| formula | space group | case | method | remark | result |
|---|---|---|---|---|---|
| Mg+Si co-substituted rocksalt GaN (cation-site fractions: 8.33% Mg, 8.33% Si) | - | fully relaxed Ga₄₀Mg₄Si₄N₄₈ supercell, one special quasi-random structure | HSE06 on r2SCAN+rVV10 geometries | this method missed its lab check | calculated band gap (counting any defect levels) 2.38 eV |
| polar Pca2₁ phase of Hf₀.₅Zr₀.₅O₂ with 3.12 cat.% Ta and N on 1.56% of anion sites | - | zero stress, one Zr₁₆Hf₁₅TaO₆₃N SQS supercell, best unconstrained minimum-energy path found for switching 32 f.u. | HSE06 on r2SCAN+rVV10 geometries | - | calculated band gap (at the transition state) 5.05 eV |
| GaN (wurtzite), Er content 4.17% of cation sites | - | fully relaxed Ga₄₆Er₂N₄₈ supercell, one special quasi-random structure | DFT-HSE06 | this method missed its lab check; 4f levels left out | calculated band gap (counting any defect levels) 3.22 eV |
| Ca-substituted polar orthorhombic ZrO₂ with Ca on 3.12% of cation sites and 1.56% of the O sites vacant to compensate it | - | biaxially strained (0%) (001) film, single Zr₃₁CaO₆₃ SQS, coherent polarization reversal through the tetragonal structure | HSE06 on r2SCAN+rVV10 geometries | - | calculated band gap (at the transition state) 5.40 eV |
| planar layered-hexagonal AlN, constrained flat | - | in-plane lattice fixed to that of wurtzite (0001) at +2% biaxial strain | DFT (LDA) | the same calculation in HSE06 missed its lab check | calculated band gap 3.81 eV |
| 180° polarization domain wall on (314̄0) in wurtzite-structure GaN | - | kinked IDB*, kink spacing 3½ cells, migrating by kink motion | HSE06 on r2SCAN+rVV10 geometries | not checked against measurements; small changes of the gap are unreliable | calculated band gap (of a single domain, on the supercell's k-mesh) 3.22 eV; calculated band gap (with the walls, on the supercell's k-mesh) 3.23 eV; valence band maximum referenced to the monodomain VBM 0.03 eV; CBM shift with respect to the single domain 0.03 eV |
| Ca/Si co-doped zinc-blende GaN (12.5% Ca and 12.5% Si, as fractions of cation sites) | - | fully relaxed Ga₃₆Ca₆Si₆N₄₈ supercell, one special quasi-random structure | HSE06 on r2SCAN+rVV10 geometries | this method missed its lab check | calculated band gap (counting any defect levels) 2.69 eV |
| Zn and Si co-doped wurtzite AlN (12.5% and 12.5% of cation sites, respectively) | - | fully relaxed Al₃₆Zn₆Si₆N₄₈ supercell, one special quasi-random structure | DFT-HSE06 | this method missed its lab check | calculated band gap (counting any defect levels) 4.09 eV |
| P21/c Hf₀.₅Zr₀.₅O₂ with 12.5% of the cations replaced by Ga, charge-balanced by O vacancies at 3.12% site concentration | - | ε_xx = ε_yy = 0% referred to the polar phase's (001) plane, this phase's own lowest-energy orientation, one SQS realization, Hf₁₄Zr₁₄Ga₄O₆₂ | HSE06 on r2SCAN+rVV10 geometries | not checked against measurements | calculated band gap (counting any defect levels) 5.32 eV |
| a 5-layer stack of GaSe in AbbA CaaC AbbA CaaC AbbA stacking | - | sites lettered from the bottom, anions in capitals | rev-vdW-DF2 | not checked against measurements | calculated band gap 0.95 eV |
| TiO₂ (anatase, 12 f.u.) with 1 of the Ti sites occupied by Zn and 1 of the O sites vacant | - | most stable of the configurations tested, unstressed, monoclinic Cm | HSE06 on r2SCAN+rVV10 geometries | not checked against measurements | calculated band gap 4.08 eV |
| Ga-substituted polar orthorhombic Hf₀.₅Zr₀.₅O₂ with Ga on 6.25% of cation sites and 1.56% of the O sites vacant to compensate it | - | ε_xx = ε_yy = +3% referred to the polar phase's (001) plane, this phase's own lowest-energy orientation, one SQS realization, Hf₁₅Zr₁₅Ga₂O₆₃ | DFT-PBEsol | not checked against measurements | calculated band gap (counting any defect levels) 3.53 eV |
| Ca-substituted wurtzite GaN, 6.25% on cation sites, with 2.08% of N sites vacant to compensate | - | zero stress, one Ga₄₅Ca₃N₄₇ SQS supercell, best unconstrained minimum-energy path found for switching 48 f.u. | HSE06 on r2SCAN+rVV10 geometries | - | calculated band gap (at the transition state) 2.14 eV |
| wurtzite GaN with Y on 50% of the cation sites | - | stress-free, one quasi-random Ga24Y24N48 cell, lowest unconstrained path found for polarization reversal in 48 formula units | HSE06 on r2SCAN+rVV10 geometries | - | calculated band gap (at the transition state) 2.70 eV |
| rhombohedral silver tantalate | R3̄c | - | r2SCAN+rVV10 | this method missed its lab check | calculated band gap 2.28 eV |
| non-polar orthorhombic Hf₀.₂₅Zr₀.₇₅O₂ (space group Pbcn) doped with 3.12 cat.% Ce | - | fully relaxed Zr₂₄Hf₇CeO₆₄ supercell, one special quasi-random structure | HSE06 on r2SCAN+rVV10 geometries | not checked against measurements | calculated band gap (counting any defect levels) 4.23 eV |